Computed values

compound  space group  method  result
Nb12ZnAl3  Pmmm  r2SCAN  mean Bader charge (Nb) 0.12 e; mean Bader charge (Zn) -0.81 e; mean Bader charge (Al) -0.21 e
Ca5Sb3O  I4/mcm  r2SCAN+rVV10  mean Bader charge (Ca) 1.41 e; mean Bader charge (Sb) -1.86 e; mean Bader charge (O) -1.51 e
YbCo2Ge2  I4/mmm  r2SCAN  mean Bader charge (Yb) 1.46 e; mean Bader charge (Co) -0.25 e; mean Bader charge (Ge) -0.48 e
PbO (lead(II) oxide)  Pmn21  r2SCAN+rVV10  mean Bader charge (Pb) 1.23 e; mean Bader charge (O) -1.23 e